Simulation summary

## freestanding MoS$_{2}$ monolayer with adsorbed WCl$_{6}$, associative (non-dissociative) adsorption at 0.72 nm⁻²
r²SCAN+rVV10 results
shortest nonbonded distance from Cl of the adsorbed species to S of the substrate surface: 3.54 Å
largest change in W–Cl bond distance upon adsorption: 0.004 Å